DFT results

1. PaHTeS (No. 160): r2SCAN+rVV10 electrons per atom (filled shells, Pa 6d) 2.9, electrons per atom (filled shells, Pa 5f) 1.6, band centre from the valence band top (filled shells, Pa 5f) -1.35 eV, electrons per atom (filled shells, H 1s) 1.0, band centre from the valence band top (filled shells, H 1s) -3.87 eV, electrons per atom (filled shells, Te 5s) 1.7
2. Ca4PtO6 (R-3c): r2SCAN shifted to the HSE06 gap refractive index at 589 nm (across c) 2.08, refractive index at 589 nm (along c) 2.12
3. Mo₂WTe₂S₄ (No. 156): r2SCAN+rVV10 interband onset 0.99 eV, sunlight absorbed by an opaque piece 61 %, daylight through a 10 nm film 36 %, width of hyperbolic range 0.00 eV, mean interband ε2 from 800 to 2500 nm 2.5
4. Fe₅Ti₄Sc (No. 123): r2SCAN meta-GGA mean Bader basin volume (Sc) 10.2 Å³, mean Bader basin volume (Ti) 9.5 Å³, mean Bader basin volume (Fe) 16.5 Å³